compound & symmetry & case & method & result \\
\hline
Bi2MnSe2Te2 & - & 2D form & vdW-DF2 & hole effective mass (harmonic mean over directions) 0.346 m₀; highest spin moment of any atom 4.526 μ_B \\
InSc5Y2N8 & Cmmm & +1.5% shear strain between [010] and [001] & DFT-PBEsol & strain energy 1.189 meV/atom; shear stress component 2.084 GPa \\
AlTlCl4 & I4/mcm & - & DFT-HSE06 & computed smallest valence-to-conduction band gap at the same k-point 4.801 eV \\
HfTiS4 & Pmmn & - & DFT-PBE & average volume per atom 24 Å3/atom \\